Simulation summary

1. Au2Pd5Zn2 (space group C2/m, #12), (001) slab, 11.3-Å-thick slab: r2SCAN+SOC E_vac − EF 5.0 eV